Computed values

ωB97M-V/SMD//B3LYP-D4 gives the aqueous cleavage of the Si-Si bond of SiF3-SiH2PH2 (a cluster model of phosphorus-doped silicon) by F⁻ (3 additional explicit H₂O, etchant at 1 mol L⁻¹, associative reaction path) (remark: this method missed its lab check) a relative electronic energy of the first intermediate (adduct, separated reactants = 0) of -96.4 kJ/mol, an electronic energy change from the separated reactants to the second transition state, in which a new Si–O bond is formed of -80.8 kJ/mol, a ΔE_elec of INT2 (adduct) vs. separated reactants of -89.7 kJ/mol, an electronic energy of the third transition state relative to the separated reactants (Si-Si breaks and 2 H transfers) of -25.8 kJ/mol and an electronic energy ΔE of the product complex referenced to the free reactants of -203.9 kJ/mol.